Calculated properties

Within DFT-PBEsol, the zirconium niobium carbide ZrNb3C4 (Pm-3m) is found to have a density of electronic states g(E) within roughly 0.2 eV on either side of the Fermi level of 0.336 states/eV per atom.

Within TM, the calcium aluminum oxide Ca3AlO (Pm-3m) is found to have a density of electronic states g(E) within roughly 0.2 eV on either side of the Fermi level of 0.695 states/eV per atom.

the Ca-Mg-La compound CaMg3La2 (P4/mmm) (on the lattice of SrMg3La2) was studied in sX-LDA, where its density of electronic states g(E) within roughly 0.2 eV on either side of the Fermi level equals 0.878 states/eV per atom.

Within DFT-PBEsol, AgFeSb (P4/nmm) is found to have a density of electronic states g(E) within roughly 0.2 eV on either side of the Fermi level of 0.580 states/eV per atom, a spin polarization near EF of -30.30 %, a Hill shear modulus of 28.56 GPa, an aggregate Young's modulus Y (VRH) of 78.20 GPa, a C11 of 141.0 GPa and a C12 of 87.22 GPa.

MgRuPdIn (F-43m) (-2.4% biaxial strain in the (111) plane) was studied in hybrid DFT (HSE06), where its density of electronic states g(E) within roughly 0.2 eV on either side of the Fermi level equals 0.300 states/eV per atom, its average Fermi velocity equals 7.773 10⁵ m/s, its total energy per atom referenced to zero strain equals 18.50 meV atom⁻¹ and its mean in-plane normal stress in the tension-positive convention equals -7.942 GPa.

Within LAK, Zr4PtAg (P4/mmm) is found to have a density of electronic states g(E) within roughly 0.2 eV on either side of the Fermi level of 0.497 states/eV per atom.

Within HSE06+D3(BJ), ReS3SeW (P3m1) is found to have a density of electronic states g(E) within roughly 0.2 eV on either side of the Fermi level of 0.344 states/eV per atom.

the Mg-Y-Pd compound MgYPd4 (F-43m) was studied in DFT (LDA), where its density of electronic states g(E) within roughly 0.2 eV on either side of the Fermi level equals 0.400 states/eV per atom.

Within rSCAN, HfTaNbAu (F-43m) is found to have a density of electronic states g(E) within roughly 0.2 eV on either side of the Fermi level of 0.836 states/eV per atom and an average Fermi velocity of 3.420 10⁵ m/s.

Within WC, the Mg-Ga compound Mg3Ga (Pm-3m) is found to have a density of electronic states g(E) within roughly 0.2 eV on either side of the Fermi level of 0.387 states/eV per atom and an average Fermi velocity of 10.51 10⁵ m/s.

V2Ru3Zn (P4/mmm) (-2.4% uniaxial strain along [001]) was studied in AM05, where its density of electronic states g(E) within roughly 0.2 eV on either side of the Fermi level equals 0.696 states/eV per atom.

the Mo-Ir-Zn compound Mo2IrZn (P4/mmm) (on the lattice of Fe2IrZn) was studied in DFT (r2SCAN), where its density of electronic states g(E) within roughly 0.2 eV on either side of the Fermi level equals 0.696 states/eV per atom and its average Fermi velocity equals 4.604 10⁵ m/s.

Within r2SCAN+D3(BJ), ordered Hf0.5Ti0.5SeTe (P2/m) is found to have a density of electronic states g(E) within roughly 0.2 eV on either side of the Fermi level of 0.223 states/eV per atom, a Hill shear modulus of 20.67 GPa, an aggregate Young's modulus Y (VRH) of 50.46 GPa and a ν (Hill average) of 0.221.

Within DFT (r2SCAN), SbTeY2 (P4/mmm) is found to have a density of electronic states g(E) within roughly 0.2 eV on either side of the Fermi level of 0.372 states/eV per atom, an average Fermi velocity of 7.340 10⁵ m/s, an isotropically averaged Drude plasma energy of 4.396 eV, a free-carrier plasma energy in the ab plane of 4.387 eV, a bare c-axis plasma frequency ωp,c of 4.415 eV and a (ρλ)_avg over directions of 19.97 10⁻¹⁶ Ω m².

Within LAK, SrRu2Ge2 (I4/mmm) is found to have a density of electronic states g(E) within roughly 0.2 eV on either side of the Fermi level of 0.375 states/eV per atom.

the Ti-Zn-Ga compound Ti3Zn2Ga (Cmmm) was studied in PBEsol+SOC, where its density of electronic states g(E) within roughly 0.2 eV on either side of the Fermi level equals 0.942 states/eV per atom.

Within DFT (r2SCAN), CuNb2OS5 (P1) (+4.5% uniaxial strain along [010], other dimensions held) is found to have a density of electronic states g(E) within roughly 0.2 eV on either side of the Fermi level of 0.279 states/eV per atom, a total energy per atom referenced to zero strain of 11.22 meV atom⁻¹ and a longitudinal stress in uniaxial tension (+) or compression (−) of 3.692 GPa.

Sn2SiC (P3m1) (+1% uniaxial strain along [0001]) was studied in DFT-PBEsol, where its density of electronic states g(E) within roughly 0.2 eV on either side of the Fermi level equals 0.204 states/eV per atom, its average Fermi velocity equals 4.087 10⁵ m/s, its total energy per atom referenced to zero strain equals 1.077 meV atom⁻¹ and its longitudinal stress in uniaxial tension (+) or compression (−) equals 1.538 GPa.

the cadmium antimonide Cd3Sb2 (P-3m1) (on the lattice of In3Sb2) was studied in WC, where its density of electronic states g(E) within roughly 0.2 eV on either side of the Fermi level equals 0.473 states/eV per atom.

Within r2SCAN+SOC, the hafnium zirconium niobium telluride HfZrNbTe6 (P3m1) is found to have a density of electronic states g(E) within roughly 0.2 eV on either side of the Fermi level of 0.431 states/eV per atom.

Within MS2, the Nb-Ir-Pd compound Nb2IrPd (P4/mmm) is found to have a density of electronic states g(E) within roughly 0.2 eV on either side of the Fermi level of 0.743 states/eV per atom and an average Fermi velocity of 5.169 10⁵ m/s.

the Ta-Cu compound Ta3Cu2 (I4/mmm) (on the lattice of V3Cu2) was studied in mBEEF, where its density of electronic states g(E) within roughly 0.2 eV on either side of the Fermi level equals 0.504 states/eV per atom.

Within DFT (LDA), ordered Sr0.5Ca0.5AuAl (P-3m1) is found to have a density of electronic states g(E) within roughly 0.2 eV on either side of the Fermi level of 0.632 states/eV per atom.

V4WRu (Cmmm) was studied in hybrid DFT (HSE06), where its density of electronic states g(E) within roughly 0.2 eV on either side of the Fermi level equals 0.383 states/eV per atom.

Within HSE12, the iron palladium phosphide Fe3PdP (Pm-3m) is found to have a density of electronic states g(E) within roughly 0.2 eV on either side of the Fermi level of 0.205 states/eV per atom, a spin polarization near EF of -51.96 %, a C11 of 242.3 GPa, a C12 of 48.44 GPa, a C44 of -54.35 GPa and a largest local spin magnetic moment μ_spin of 3.179 Bohr magnetons.

Within DFT-PBEsol, the strontium ruthenium silicide SrRu2Si2 (I4/mmm) is found to have a density of electronic states g(E) within roughly 0.2 eV on either side of the Fermi level of 0.407 states/eV per atom, a Hill shear modulus of 68.59 GPa, an aggregate Young's modulus Y (VRH) of 165.1 GPa, a C11 of 225.5 GPa, a C12 of 76.55 GPa and a C13 of 49.62 GPa.

Within DFT (r2SCAN), ordered SrCdSi0.5Ge0.5 (P4mm) is found to have a density of electronic states g(E) within roughly 0.2 eV on either side of the Fermi level of 0.182 states/eV per atom and a bare c-axis plasma frequency ωp,c of 0.441 eV.

Within WC, the Nb-Cd compound NbCd2 (P6/mmm) is found to have a density of electronic states g(E) within roughly 0.2 eV on either side of the Fermi level of 1.317 states/eV per atom and an average Fermi velocity of 2.514 10⁵ m/s.

Within MS-PBEl, tantalum(II) oxide (TaO) (P4/nmm) (on the lattice of VO) is found to have a density of electronic states g(E) within roughly 0.2 eV on either side of the Fermi level of 0.369 states/eV per atom and an average Fermi velocity of 6.677 10⁵ m/s.

the tantalum zirconium vanadium nitride Ta3ZrVN5 (P3m1) (on the lattice of Ta3NbVN5) was studied in DFT (r2SCAN), where its density of electronic states g(E) within roughly 0.2 eV on either side of the Fermi level equals 0.208 states/eV per atom.

Pd2Fe7 (P-31m) was studied in LAK, where its density of electronic states g(E) within roughly 0.2 eV on either side of the Fermi level equals 0.435 states/eV per atom, its spin polarization near EF equals -47.87 % and its largest local spin magnetic moment μ_spin equals 3.071 Bohr magnetons.

Within PBEsol+D3, the cesium gold cadmium iodide Cs2AuCdI (P4/nmm) (at 4 GPa) (remark: doubtful) is found to have a density of electronic states g(E) within roughly 0.2 eV on either side of the Fermi level of 0.232 states/eV per atom.